| formula | symmetry | system | method | electron effective mass [m_e] |
|---|---|---|---|---|
| YHf₂NbO₈ | I-4m2 | - | HSE06 | 0.75 |
| Mg₂Hg₃ZnS₆ | P3m1 | - | r²SCAN | 0.14 |
| InSiO₃ | P-31m | -3% axial strain along [1-100] at fixed cross-section | mBJ | 0.47 |
| La₂TaNbO₈ | C2 | - | SCAN | 2.86 |